Calculated properties

At the HISS level, Ga on Ge's site next to Ga on Ge's site in diamond-cubic Ge [Fd-3m] (net spin 1 μB at charge -1 and 0 μB at charge -2) (remark: the pair isn't bound at some charges; such values missed their lab check) shows a vertical emission energy for recombination of a conduction band electron with the defect in charge state -1 of 0.50 eV and a vertical valence-band-to-defect transition energy, initial charge -1 of 0.57 eV.
According to r2SCAN on r2SCAN+rVV10 geometries, a surface In atom (bonded to 5 O, and to O of the adsorbate; 1.4 Å below the adsorbate-free surface's top heavy atom; one of 2 alike) beside the adsorbed product of the step OH* + HCOOH → O2CH* + H2O on bixbyite-phase In₂O₃(111) after hydroxylation, with 3.4 OH/nm² in bridging positions (coverage 0.56 per nm²) (remark: the product may have lower forms) has a ground-state Bader charge of In of 1.97 e, a final-state Bader charge of In, including the core-hole charge of 2.41 e and an initial-state ΔBE(In 3d5/2) range across like atoms (max − min) of 0.22 eV.
At the DFT (PBEsol) level, Ti_5 cluster on 1L-MoS₂ (lowest form found, unreacted with the surface) (remark: the same calculation in r2SCAN+rVV10 missed its lab check; the intact adatom is only metastable; rests on an intact structure that is metastable against reacting with the surface) shows an E_b/n relative to isolated adatoms (positive = attractive) of 1.36 eV and a detachment energy of one atom to an isolated adatom of 1.85 eV.
At the ωB97M-V//ωB97X-D3(BJ) level, gaseous CoCp(C2Me2) (name: (2-butyne)(cyclopentadienyl)cobalt) (remark: not checked against measurements; a ground state's spin is unsure; spin-contaminated) shows a first vertical ionization energy of 7.24 eV.
According to harmonic transition-state theory on optB88-vdW//rev-vdW-DF2, CH₂C(O)O* → CHC(O)O* + H* on Pt(111) (remark: the same calculation in rev-vdW-DF2 missed its lab check on barriers) has a log10(k_f/s⁻¹) at 200 °C of 7.2, a log10(k_f/s⁻¹) at 300 °C of 8.3, a log10(k_f/s⁻¹) at 400 °C of 9.1 and a lg(k_rev/s⁻¹) at 300 °C, site-normalised, unit coverages of 7.1.
At the DFT (r2SCAN) level, sodium incorporated on the aluminum sublattice in alpha-Al₂O₃ (net spin 2 μB at charge 0 and 1 μB at charge -1) (remark: less sure for a partly filled level; such energies were too low in their lab check) shows a vertical emission energy for recombination of a conduction band electron with the defect in charge state 0 of 5.91 eV and a vertical valence-band-to-defect transition energy, initial charge 0 of 1.24 eV.
According to r2SCAN on r2SCAN+rVV10 geometries, a substrate-free Hf₀.₅Zr₀.₅O₂ film with a thickness of 6 cation layers, cut parallel to the (100) plane of the polar Pca21 crystal (polar axis c, Hf and Zr in alternate planes, 1×2 cell, bare, doped with 1 Ba for Hf and 1 O vacancy per 51 Å² cell, dopants in the middle layers) (remark: not checked against measurements; its sign can depend on which middle layer the dopants took) has a doping-induced shift in the vacuum-level offset (high-E_vac side minus low-E_vac side, as assigned before doping) of -0.86 eV.
At the r2SCAN+rVV10 on r2SCAN geometries level, Fe_i in amorphous Al₂O₃ (charge 0, mean over cells' lowest sites) (remark: not checked against measurements; a learned potential made the glass) shows a solution energy with respect to elemental bulk Fe of 3.26 eV and a solution energy relative to a free Fe atom of -1.62 eV.
According to PBEsol ΔSCF on r2SCAN+rVV10 geometries, a surface O atom (bonded to 3 La, and to B of the adsorbate; 0.1 Å above the adsorbate-free surface's top heavy atom) beside reacted B2H6 (rearranged) on clean h-La₂O₃(0001) surface (coverage 0.83 per nm²) (remark: its lab check passed, but had no case like this; other products may be lower; a little less sure, as it converged slowly) has an O 1s core ionization energy (relative to the vacuum level of the surface with no adsorbate, calibrated using one experimental peak) of 535.07 eV.
At the RPBE on rescaled r2SCAN geometries level, interstitial F in Hf [P63/mmc] (most stable site, F next to 6 Hf, F taken from HF with release of H2) (remark: not checked against measurements) shows an energy of solution ΔE_sol (ZPE not included) of -0.31 eV and a solution energy with zero-point vibrational energy (ZPVE) evaluated at the r2SCAN level of -0.37 eV.
At the r2SCAN ΔSCF on HSE06 geometries level, an O atom (bonded to 4 Ga at 1.97 to 2.19 Å; 0.1 Å from the defect's centre; 1.5 Å into the GaN from the interface at the Ga face (0001) of GaN) at an N vacancy (charge +1; 1.5 Å into the GaN from the interface at the Ga face (0001) of GaN) in a stack of Al₂O₃ film on the GaN(0001) substrate (remark: atoms' shifts narrowly missed their lab check; one small model of the interface; the glass has partly ordered; includes a wider rearrangement of the stack; atoms move off their sites) shows an O 1s core-level shift relative to the same atom in the defect-free structure of 0.39 eV.
According to binary-encounter-Bethe (BEB) theory on G0W0 levels//ωB97X-D3(BJ), gaseous SnH2(C2H4) (name: (ethylene)dihydridotin) (remark: not checked against measurements) has a 70 eV total electron ionisation (EI) cross-section of 11.4 Å², a 100 eV total electron ionisation (EI) cross-section of 10.5 Å², a 200 eV total electron ionisation (EI) cross-section of 7.76 Å², a 500 eV total electron ionisation (EI) cross-section of 4.32 Å² and a 1000 eV total electron ionisation (EI) cross-section of 2.56 Å².
At the PBEsol on HSE06 geometries level, the vacancy-sulfur pair (V_{N}–S_{N}) in wurtzite GaN [No. 186] (charge +1, spin 1/2, about C1 symmetry, nucleus: Ga with 2 N at 1.95 Å, 1 S at 2.34 Å and 1 Ga at 2.62 Å, 3.16 Å from the atom with the most spin) shows a C_Q(⁶⁹Ga) of 35.0 MHz and a spin-up minus spin-down electron count in the atom's Voronoi cell of 0.139 electrons.
According to hybrid DFT (HSE06), H interstitial (H_i) near the interface, o-Hf₀.₅Zr₀.₅O₂(100) on a-Al₂O₃ (5.4 Å into the amorphous Al2O3 from interface 2, bonded to 1 O at charge +1, bonded to 2 Al at charge -1) (remark: one site in one model; a metastable level; its depth differs with its charge; this method missed its lab check; includes rebonding) has a vertical level for charge 0 → -1 above the VBM of orthorhombic Hf₀.₅Zr₀.₅O₂ of 5.20 eV, a reorganization energy in the final charge state, q = 0 → -1 of 2.91 eV, a vertical level for charge -1 → 0 above the VBM of orthorhombic Hf₀.₅Zr₀.₅O₂ of 0.10 eV, a reorganization energy in the final charge state, q = -1 → 0 of 2.18 eV and a ΔQ between the relaxed geometries of charge states 0 and -1 of 9.5 amu^½ Å.
According to r2SCAN+rVV10, a shorted capacitor of polar (Pca21) Hf0.5Zr0.5O2 (001) between Ti-ended TiN(111) electrodes (8 cation planes thick, ordered alloy, rock-salt TiN strained to fit the film, abrupt single-domain model, polarization counted from cubic fluorite, with Pt in place of the metal of the electrode's first plane at its top interface, polarized away from the top interface, planes counted from the interface that the polarization points away from) (remark: not checked against measurements; an electrode reconstructed; the film became distorted at an interface) has an average Bader charge of the cations in cation plane 1 of 2.60 e, an average Bader charge of the cations in cation plane 2 of 2.67 e, an average Bader charge of the cations in cation plane 3 of 2.67 e, an average Bader charge of the cations in cation plane 4 of 2.67 e, an average Bader charge of the cations in cation plane 5 of 2.67 e and an average Bader charge of the cations in cation plane 6 of 2.65 e.
According to PBE0-D3(BJ)/SMD//B3LYP-D4, the aqueous cleavage of the Si-O bond of Si(OSiH3)2(OH)-OH (a cluster model of SiO2) by HF with HCl (3 further explicit waters, etchant at 1 mol/L, its parts already together, associative path) (remark: this method missed its lab check) has a relative Gibbs energy of the pre-reactive complex (25 °C, separated reactants as zero) of 15.8 kJ/mol, a Gibbs energy change at 25 °C on going from the separated reactants to transition state 1 (Si-F formation accompanied by 3 H transfers) of 63.9 kJ/mol, a relative Gibbs energy of the intermediate adduct (25 °C, separated reactants taken as zero) of 26.8 kJ/mol, a Gibbs free energy of TS2 (Si–O bond cleavage) relative to the separated reactants at 25 °C of 38.3 kJ/mol and a G(product complex) − G(separated reactants) at 25 °C of -5.9 kJ/mol.